DFT results

Task: estimate the r2SCAN result for ZnGa$_{2}$HfN$_{4}$ [#31].
Answer: energy of formation -0.8 eV per atom